First-principles data

## ZrSi2 (space group Cmcm), dissolved Be, rich limits set by the pure elements or spontaneous vacancies, ignoring other compounds
optB86b-vdW on r2SCAN geometries results
remark: not checked against measurements
Zr-rich equilibrium activation enthalpy of interstitial diffusion, with its most stable site as the zero of energy: 4.08 eV
Si-rich equilibrium activation enthalpy of interstitial diffusion, with its most stable site as the zero of energy: 3.08 eV

## ZrB2 (space group P6/mmm), Cd solute, chemical-potential range limited by precipitation of the pure elements or by vacancies forming spontaneously, without other compounds as competing phases
PBEsol on r2SCAN geometries results
remark: not checked against measurements; may not be converged with the cell's size; this route is in doubt
Zr-rich equilibrium activation enthalpy of interstitial diffusion, with its most stable site as the zero of energy: 10.81 eV
B-rich equilibrium activation enthalpy of interstitial diffusion, with its most stable site as the zero of energy: 13.02 eV

## TiSi2 (space group Cmcm), dissolved Rh, rich limits set by the pure elements or spontaneous vacancies, ignoring other compounds
PBEsol on r2SCAN geometries results
remark: not checked against measurements
Ti-rich equilibrium activation enthalpy of interstitial diffusion, with its most stable site as the zero of energy: 5.31 eV
Si-rich equilibrium activation enthalpy of interstitial diffusion, with its most stable site as the zero of energy: 4.30 eV

## Nb4N3 (space group I4/mmm), dissolved Mo, rich limits set by the pure elements or spontaneous vacancies, ignoring other compounds
RPBE on r2SCAN geometries results
remark: not checked against measurements; this route is in doubt
Nb-rich equilibrium activation enthalpy of interstitial diffusion, with its most stable site as the zero of energy: 8.42 eV
N-rich equilibrium activation enthalpy of interstitial diffusion, with its most stable site as the zero of energy: 9.79 eV

## Ta2C (space group P-3m1), Re solute, chemical-potential range limited by precipitation of the pure elements or by vacancies forming spontaneously, without other compounds as competing phases
DFT (r2SCAN) results
remark: not checked against measurements
Ta-rich equilibrium activation enthalpy of interstitial diffusion, with its most stable site as the zero of energy: 8.80 eV
C-rich equilibrium activation enthalpy of interstitial diffusion, with its most stable site as the zero of energy: 9.89 eV

## TaN (space group P-6m2), dissolved Cd, rich limits set by the pure elements or spontaneous vacancies, ignoring other compounds
RPBE on r2SCAN geometries results
remark: not checked against measurements; a structure wasn't relaxed in its final electronic state; a lower, disordered structure isn't counted; this route is in doubt
Ta-rich equilibrium activation enthalpy of interstitial diffusion, with its most stable site as the zero of energy: 11.83 eV
N-rich equilibrium activation enthalpy of interstitial diffusion, with its most stable site as the zero of energy: 13.72 eV

## HfC (space group Fm-3m), Re solute, chemical-potential range limited by precipitation of the pure elements or by vacancies forming spontaneously, without other compounds as competing phases
PBEsol on r2SCAN geometries results
remark: not checked against measurements
Hf-rich equilibrium activation enthalpy of interstitial diffusion, with its most stable site as the zero of energy: 8.40 eV
C-rich equilibrium activation enthalpy of interstitial diffusion, with its most stable site as the zero of energy: 9.61 eV

## MoN (space group Pnma), Os solute, chemical-potential range limited by precipitation of the pure elements or by vacancies forming spontaneously, without other compounds as competing phases
RPBE on r2SCAN geometries results
remark: not checked against measurements; the perfect host can distort, which makes this less sure; this route is in doubt
Mo-rich equilibrium activation enthalpy of interstitial diffusion, with its most stable site as the zero of energy: 7.88 eV
N-rich equilibrium activation enthalpy of interstitial diffusion, with its most stable site as the zero of energy: 8.32 eV

## ZrN (space group Fm-3m), dissolved Ga, rich limits set by the pure elements or spontaneous vacancies, ignoring other compounds
RPBE on r2SCAN geometries results
remark: not checked against measurements
Zr-rich equilibrium activation enthalpy of interstitial diffusion, with its most stable site as the zero of energy: 7.43 eV
N-rich equilibrium activation enthalpy of interstitial diffusion, with its most stable site as the zero of energy: 8.76 eV

## WC (space group P-6m2), Cd solute, chemical-potential range limited by precipitation of the pure elements or by vacancies forming spontaneously, without other compounds as competing phases
optB86b-vdW on r2SCAN geometries results
remark: not checked against measurements
W-rich equilibrium activation enthalpy of interstitial diffusion, with its most stable site as the zero of energy: 9.66 eV
C-rich equilibrium activation enthalpy of interstitial diffusion, with its most stable site as the zero of energy: 10.15 eV

## Ta4N5 (space group I4/m), dissolved Ti, rich limits set by the pure elements or spontaneous vacancies, ignoring other compounds
DFT (r2SCAN) results
remark: not checked against measurements
Ta-rich equilibrium activation enthalpy of interstitial diffusion, with its most stable site as the zero of energy: 5.59 eV
N-rich equilibrium activation enthalpy of interstitial diffusion, with its most stable site as the zero of energy: 7.55 eV

## NiSi (space group Pnma), Os solute, chemical-potential range limited by precipitation of the pure elements or by vacancies forming spontaneously, without other compounds as competing phases
optB86b-vdW on r2SCAN geometries results
remark: not checked against measurements
Ni-rich equilibrium activation enthalpy of interstitial diffusion, with its most stable site as the zero of energy: 3.76 eV
Si-rich equilibrium activation enthalpy of interstitial diffusion, with its most stable site as the zero of energy: 4.75 eV